Calculated properties

crystal & system & method & remark & greatest depth of the Xe (below the host's highest atom, negative above it) [Å] & closest approach of the projectile to any Pt atom [Å] & greatest recoil energy of any of the slab's Pt atoms [eV] \\
\hline
bare Pt(111) surface & one impact of a neutral 14.3 eV Xe atom, projectile launched 45° from the normal, aimed to miss one top-layer platinum atom by 1.71 Å and another by 0.47 Å, 0 K substrate & r²SCAN molecular dynamics & one trajectory, not a mean & -1.65 & 2.10 & 2.68 \\